Simulation summary

When Au3Ca2Y [Cmcm, orthorhombic] is calculated with r2SCAN+rVV10, the volume is 24.2 Å³ per atom.
We ran AMSET without the carriers' screening of phonons (r2SCAN's bands fitted to HSE06's, with spin-orbit coupling) on AgS2Sc [R3m, rhombohedral] and found that its share of polar phonons in the pure crystal's scattering of electrons at 900 K is 91 %, its ratio of the best axis's peak power factor with electrons at 900 K by AMSET to the worst axis's at that doping is 3.1, its peak power factor with electrons at 900 K by AMSET along the best axis is 22.9 μW/(cm K²), its conductivity with 10¹⁹ electrons per cm³ at 900 K by AMSET is 10 S/cm and its mobility with 10¹⁹ electrons per cm³ at 900 K by AMSET is 6 cm²/(V s).
When the (211) surface of LaPd3S4 [Pm-3n] is calculated with r²SCAN, the work function is 4.85 eV.
When In8Mg [I4/mmm, tetragonal] is calculated with rev-vdW-DF2, the volume is 26.0 Å³ per atom.
We ran HSE on O8Rb3Ta [I-42m, tetragonal] and found that its theoretical band gap is 5.37 eV.
We ran rev-vdW-DF2 on CuNbTe2 [P21/m, monoclinic] and found that its density is 7.64 g/cm³, its energy above competing phases is 26 meV/atom and its states at Fermi level is 0.35 per eV per atom.
When O5SiZn2 [Imm2, orthorhombic] is calculated with Boltzmann equation in r2SCAN, the share of the lattice thermal conductivity that is tunnelling between modes in r2SCAN at 300 K is 3.79 %, the ratio of the best direction's lattice thermal conductivity to the worst's at 300 K by the Boltzmann equation in r2SCAN is 1.29, the lattice thermal conductivity in its worst direction at 300 K by the Boltzmann equation in r2SCAN is 5.82 W/(m K), the mean width of the phonons, as a share of their frequency, in r2SCAN at 300 K is 2.3 % and the mean lattice thermal conductivity at 300 K by the Boltzmann equation in r2SCAN is 6.83 W/(m K).
We ran r²SCAN on Bi3Np [Pm-3m, cubic] and found that its volume is 30.1 Å³ per atom.
When BiCuTe2 [Pnma, orthorhombic] is calculated with r²SCAN, the electronic permittivity is 19.53.
We ran r²SCAN on C2SiZr4 [Cmcm, orthorhombic] and found that its phonon-limited resistivity at 300 K along the best direction in r2SCAN, with any correction for spin-orbit coupling is 34.67 μΩ cm.
When LaLiNdO6Sb [P-1, triclinic] is calculated with Meep, on r2SCAN with the gap of HSE06, the wire-grid extinction ratio at 193 nm is 4.9 dB and the wire-grid transmittance at 193 nm is 63 %.
We ran r²SCAN on CoFe3Nb2 [P63/mmc, hexagonal] and found that its shear modulus is 80 GPa and its Young's modulus is 206 GPa.